Calculated properties

Li8Fe3N6 (lithium iron nitride) (Ibam, orthorhombic) / r2SCAN meta-GGA / net magnetic moment 0.00 μB per atom
Ca2ZrP2Cl2 (R-3m, rhombohedral) / DFT (PBE) / net magnetic moment 0.00 μB per atom
CoFe2CrO6 (R32) / r2SCAN+U / net magnetic moment 0.00 μB per atom
LaMnCoGe2 (lanthanum manganese cobalt germanide) (I-4m2, tetragonal) / r2SCAN meta-GGA / net magnetic moment 0.00 μB per atom
Mn2Be3Ga intermetallic (R-3m, rhombohedral) / r2SCAN meta-GGA / net magnetic moment 0.00 μB per atom
RbSnAsSe3 (Cm, monoclinic) / r2SCAN+rVV10 / net magnetic moment 0.00 μB per atom
Tl2ThCl6 (thallium thorium chloride) (P312, trigonal) / r2SCAN+rVV10 / net magnetic moment 0.00 μB per atom
CsLiCl2 (cesium lithium chloride) (C2/c, monoclinic) / DFT (PBE) / net magnetic moment 0.00 μB per atom
Sc5OsPb3 intermetallic (P63/mcm, hexagonal) / r2SCAN meta-GGA / net magnetic moment 0.00 μB per atom
K2As4O7 (C2, monoclinic) / DFT (PBEsol) / net magnetic moment 0.00 μB per atom
BCN (P3m1, trigonal) / HSE06 hybrid DFT / net magnetic moment 0.00 μB per atom
NH4Cl3 (R3m) / r2SCAN+D4 / net magnetic moment 0.00 μB per atom